First-principles data

monoclinic TiMnPd4 (No. 12) | r²SCAN + SOC | orbital magnetic moment of manganese with spins along the b axis: 0.013 μB | m_orb(Ti) for M ∥ [1 0 −0.43]: 0.003 μB | m_orb(Mn) for M ∥ [1 0 −0.43]: 0.016 μB
hexagonal Ti6FeP2 (No. 189) | r²SCAN + SOC | orbital magnetic moment of iron with spins along [210]: 0.008 μB
CrRu6Ga5 (Cmmm) | r²SCAN + SOC | orbital magnetic moment of chromium with spins along the b axis: -0.005 μB | orbital moment of Cr for c-axis magnetisation: -0.001 μB
TiTe (P63/mmc) | r²SCAN + SOC | orbital moment of Te for c-axis magnetisation: 0.003 μB | orbital moment of Ti for a-axis magnetisation: -0.016 μB | orbital moment of Te for a-axis magnetisation: 0.002 μB
tetragonal Mn3Co4As (No. 139) | r²SCAN + SOC | orbital moment of Co for c-axis magnetisation: 0.027 μB | orbital moment of Co for a-axis magnetisation: 0.028 μB
orthorhombic MnAu2Zn8 (No. 71) | r²SCAN + SOC | orbital moment of Mn for a-axis magnetisation: 0.023 μB | orbital magnetic moment of manganese with spins along the b axis: 0.017 μB
Ti6MnIn2 (P-62m) | r²SCAN + SOC | orbital magnetic moment of manganese with spins along the b axis: 0.005 μB | orbital magnetic moment of manganese with spins along [210]: 0.004 μB
orthorhombic iron (No. 63) | r²SCAN + SOC | orbital magnetic moment of iron with spins along the b axis: 0.047 μB | orbital moment of Fe for a-axis magnetisation: 0.051 μB